DFT results

a free-standing (011) film of 5 cation layers cut from antipolar orthorhombic (Pbca) HfO2, indexed on a 10.0 × 5.2 × 5.0 Å cell, bare; LDA on r2SCAN+rVV10 geometries (remark: not checked against measurements); E_rel of the parent crystal (reference: bulk monoclinic P21/c) 28.9 meV per cation
H3PO4-aided breaking of the Si-Si bond by H2O under aqueous conditions in silicon modeled as the cluster SiH(SiH3)(OH)-SiH3, 3 additional explicit water molecules, 1 M etchant, associative mechanism; ωB97M-V/SMD//B3LYP-D4 (remark: this method missed its lab check; the change with temperature is unreliable); maximum Gibbs energy rise from the reactants or any minimum to a later transition state at 80 °C 117.0 kJ/mol; log₁₀(k_TST/s⁻¹) per bond (80 °C, [etchant] = 1 M) -4.4; maximum Gibbs energy rise from the reactants or any minimum to a later transition state at 160 °C 133.7 kJ/mol; log₁₀(k_TST/s⁻¹) per bond (160 °C, [etchant] = 1 M) -3.2
InGaZnO4 (R3m) with Ce on 25% of the Ga sites (3.1×10²¹ cm⁻³), crystal with Ga and Zn in separate layers, periodic array of neutral dopants, at the undoped r2SCAN lattice, no spin-orbit coupling; LAK on r2SCAN geometries (remark: the same calculation in HSE06 missed its lab check; the band is ill-defined, so it's taken as rigid; dopant states pin the Fermi level, so the carrier count is an estimate); height of the Fermi level above the valence band top 2.774 eV; shift of the absorption edge to higher energy 0.796 eV
hydroxylated MgO(111), with 13.1 bridging OH per nm², band of the O-H stretch of OH bonded to three Mg (4 modes per cell) at the reacting site before the step O-H* + SiMe3(NMe2) → O-SiMe3* + HNMe2, in-plane cell area of 0.9 nm²; r2SCAN+rVV10 (remark: such values missed their lab check in r2SCAN+rVV10); intensity-weighted ⟨ν̃_harm⟩ 3901 cm^-1; anharmonic frequency (Morse estimate) 3713 cm^-1; harmonic vibrational frequency upon H-to-D isotopic substitution 2841 cm^-1
gas-phase reaction Cu(acac)2 → Cu(acac) + acac, acac: acetylacetonate; rev-vdW-DF2//PBE0-D3(BJ) (remark: not checked against measurements); enthalpy of reaction at 298 K 288.9 kJ/mol
gas-phase dissociative ionization e⁻ + HfF3(NMe2) → HfF3 + NMe2⁺ + 2 e⁻; ωB97M-V//ωB97X-D3(BJ) (remark: not checked against measurements; a ground state's spin is unsure; the ion is taken intact, though it has a lower isomer); E_th (thermochemical, 0 K) 12.95 eV
non-crystalline In–Ga–Zn oxide with [In]:[Ga]:[Zn] = 1:3:6, O atom (bonded to 3 Ga; 2.35 Å from the defect) at interstitial H (charge -1; as H on metal; nearest metals Ga at 1.7 Å, Zn at 1.8 Å, Ga at 2.2 Å, Ga at 2.6 Å and In at 3.5 Å); LAK on r2SCAN geometries (remark: such values missed their lab check; a learned potential made the glass; usually not the lowest form at this charge); NQCC C_Q for ¹⁷O 4.35 MHz
non-crystalline In–Ga–Zn oxide with [In]:[Ga]:[Zn] = 1:4:1, O atom (bonded to 3 Ga; 2.66 Å from the defect) at interstitial H (charge -1; as a hydroxyl; nearest metals Ga at 2.4 Å, Ga at 2.4 Å, Ga at 2.4 Å, Ga at 2.5 Å and Ga at 2.8 Å); r2SCAN (remark: such values missed their lab check; a learned potential made the glass; it may ionize in a larger cell; metals trap two of the electrons, and in HSE06 such forms are almost never as stable as charge +1); NQCC C_Q for ¹⁷O 5.99 MHz; EFG tensor asymmetry 0.34
slab model of the orthorhombic Pca21 Hf0.5Zr0.5O2 (010) surface (free-standing, 8 cation layers), P ∥ c, alternating Hf/Zr planes, unpassivated; PBEsol on r2SCAN+rVV10 geometries (remark: not checked against measurements); surface energy σ (mean of both faces) 1.80 J m-2; total energy relative to the bulk m-phase (P21/c) 429.3 meV per cation; E_rel of the parent crystal (reference: bulk monoclinic P21/c) 55.2 meV per cation; abs. face-to-face vacuum-level offset 0.00 eV
aqueous-phase reaction of HF2⁻ with Si(SiH3)F2-SiH3 (Si cluster model) that breaks the Si-Si bond, 3 additional explicit water molecules, 1 M etchant, associative mechanism; ωB97M-V/SMD//B3LYP-D4 (remark: this method missed its lab check); maximum Gibbs energy rise from the reactants or any minimum to a later transition state at 25 °C 56.3 kJ/mol; log₁₀(k_TST/s⁻¹) per bond (25 °C, [etchant] = 1 M) 2.9; log10 of the bimolecular Eyring rate constant per bond (L mol⁻¹ s⁻¹, 25 °C, dilute limit) 3.4
a single Ru adatom on one layer of pseudomorphic Ru on Ir(111); PBEsol (remark: not checked against measurements; the added element's arrangement is assumed); hopping barrier along the easiest diffusion direction 0.576 eV
gas-phase dissociative electron attachment e⁻ + MoMeF3 → MoF3 + CH3⁻; CCSD(T)//ωB97X-D3(BJ) (remark: not checked against measurements); E_th (thermochemical, 0 K) 2.19 eV
(21-32) twin interface in hcp Hf; LAK + Landauer transport (remark: the same calculation in r2SCAN missed its lab check; the boundary changed form in its last relaxation); specific resistance 2.52 fΩ m²; mean probability of electron backscattering at the interface 56.2 %; area-normalised Landauer conductance, G/A 0.2233 ×10¹⁵ S/m²
tetragonal Mo2N (space group I4_1/amd), random distribution of O on the N sublattice, c = 6.2/100 per lattice site, or 19% relative to N sites only; r2SCAN on PBEsol geometries (remark: the perfect host distorts too; even the perfect host changes shape in PBEsol, so it may not keep this structure); DOS at E_F 0.62 states/(eV atom)
cubic Mo3Si (space group Pm-3n), V_Mo–V_Si complex; r2SCAN (remark: this method missed its lab check on diffusion in compounds); effective defect formation energy in the stoichiometric compound at 300 °C 5.19 eV
bare W(110), reaction MoO2Cl2 → MoOCl2* + O* at a full inhibitor layer of pyridine (bound by pyridine → C5H4N* + ½ H2; 4.7 per nm²), 1.48 nm² cell; r2SCAN+rVV10 (remark: the inhibitors move aside, over an unknown barrier); d(Mo–O) of the reacting pair at the TS 2.76 angstrom; d(Mo–W) of the reacting pair at the TS 4.08 angstrom; d(O–W) of the reacting pair at the TS 3.21 angstrom
surface reaction CH3NCCH2(ads) + O(ads) → CH2CNCH2(ads) + OH(ads) on Cu(111); optB88-vdW//rev-vdW-DF2 (remark: not checked against measurements); reaction energy for separately adsorbed reactants and products -0.23 eV
rutile SnO2 (space group P4_2/mnm), point defect H_O, q = +1; HSE06; smallest eigenvalue of the on-site force-constant matrix of H 2.2 eV/Å²; middle eigenvalue of the on-site force-constant matrix of H 2.5 eV/Å²; on-site spring constant k_max of hydrogen in the direction of greatest stiffness 4.3 eV/Å²
rutile GeO2, point defect Hf_Ge, charge 0, atom: Ge with 6 O at 1.86 to 1.92 Å, 2.9 Å from the defect; r2SCAN; net Bader charge on Ge in the ground state 2.60 e; shift in the QTAIM atomic charge of Ge from its value in the defect-free crystal 0.02 e
pseudomorphic Re on Zr(0001); PBEsol (remark: the same calculation in r2SCAN+rVV10 missed its lab check on wetting); incremental formation energy per atom of layer 1 vs. unstrained bulk metal (negative values indicate wetting) 1.43 eV; energy per atom to add ML 2, referenced to strain-free bulk metal 0.74 eV; energy per atom to add ML 3, referenced to strain-free bulk metal 0.88 eV; Δγ = (E_ML/sub − E_sub − N E_bulk)/A 2.61 J m-2; binding energy per atom of the first monolayer relative to free atoms (positive = bound) 7.35 eV; energy of the substrate-capped first monolayer relative to the uncapped overlayer, per film atom -1.00 eV
the gas-phase dissociative electron attachment e⁻ + Sb(SiMe3) → Sb⁻ + SiMe3; CCSD(T)//ωB97X-D3(BJ) (remark: not checked against measurements); E_th (thermochemical, 0 K) 1.23 eV
amorphous In-Ga-Zn oxide (In:Ga:Zn = 3:1:1), In atom (bonded to 6 O; 2.49 Å from the defect) at interstitial H (charge -1; as a hydroxyl; nearest metals In at 2.5 Å, Zn at 2.7 Å, In at 2.7 Å, In at 2.8 Å and In at 3.1 Å); r2SCAN (remark: such values missed their lab check, which had only other elements; a learned potential made the glass; it may ionize in a larger cell; metals trap two of the electrons, and in HSE06 such forms are almost never as stable as charge +1; includes a lasting rearrangement of the glass); C_Q(¹¹⁵In) -139 MHz; EFG tensor asymmetry 0.59
wurtzite ZnO (space group P6_3mc), diffusion of O-site C via O vacancies, path: the lowest for long-range travel, charge 0; PBEsol (remark: a rival form or path lies close; not checked against measurements); lowest eigenvalue of the saddle-point elastic dipole tensor relative to the orientation-averaged ground state (positive for lattice expansion) -4.4 eV; intermediate principal value of the saddle-point elastic dipole tensor relative to the orientation-averaged ground state (positive = expansive) 6.0 eV; ΔP_max, largest principal elastic dipole of the transition state after subtracting the orientation-averaged ground-state dipole (positive for dilatation of the crystal) 11.1 eV
low-density amorphous InGaZnO4 (4.75 g/cm³), Zn atom (bonded to 3 O; 3.23 Å from the defect) at an O vacancy (charge +2; the missing O was bonded to 1 In, 1 Ga and 1 Zn; nearest metals Zn at 2.0 Å, In at 2.3 Å, Ga at 2.9 Å, Zn at 3.2 Å and Ga at 3.3 Å); LAK on r2SCAN geometries (remark: such values missed their lab check; a learned potential made the glass); zinc-67 quadrupolar coupling C_Q 51.3 MHz